Calculated properties

An O atom (bonded to 1 In, 1 Ga and 2 Zn; 2.90 Å from the defect) at an O vacancy (charge 0; the missing O was bonded to 1 In, 1 Ga and 1 Zn; nearest metals Zn at 1.5 Å, Ga at 1.6 Å, In at 2.5 Å, Ga at 3.1 Å and Ga at 3.1 Å) in non-crystalline In–Ga–Zn oxide with [In]:[Ga]:[Zn] = 1:3:2 was studied in LAK on r2SCAN geometries (remark: such values missed their lab check; a learned potential made the glass), where its nuclear quadrupole coupling constant C_Q of ¹⁷O equals -2.43 MHz.
interstitial H near the interface of SiO2 on Si(001) under 1.5% biaxial tension (5.5 Å into the amorphous SiO2 from interface 1, bonded to 1 O at charge +1, bonded to 1 Si at charge -1) was studied in hybrid DFT (HSE06) (remark: one site in one model; a metastable level; this method missed its lab check), where its ε(0/-1) − E_VBM, Si equals 0.04 eV, its E_c − E(0/-1), Si equals 0.83 eV, its 0/-1 trap level above the valence band edge of amorphous SiO2 equals 3.92 eV and its trap depth below the conduction band of amorphous SiO2, 0/-1 transition equals 3.55 eV.
Within transition-state theory on r2SCAN+rVV10, the reaction O-H* + InCp → O-In* + CpH (InCp = (cyclopentadienyl)indium) at a full inhibitor layer of (dimethylamino)trimethylsilane (bound by SiMe3(NMe2) + H* → SiC3H9* + C2H7N; 2.8 per nm²), less one molecule per cell, on a-SiO2 with a surface OH coverage of 4.1 per nm² (cell footprint 1.45 nm², gas pressure set to 10 Pa) (remark: not checked against measurements; one patch of a glass that a learned potential made; the slab has a lower form; with estimated vibrations) is found to have a log10 k in s⁻¹ for the product desorption step at 250 °C of 12.1 and a base-10 logarithm of the reactive sticking coefficient, 250 °C of -6.2.
gaseous Al(OH)3⁺ (doublet, cation of: trihydroxoaluminium) was studied in ωB97X-D3(BJ), where its shortest central atom–ligand distance d(Al–O) equals 1.617 Å, its largest Al–O separation between centre and ligand equals 1.735 Å, its smallest ∠(O–Al–O) equals 82 deg and its maximum O–Al–O valence angle equals 143 deg.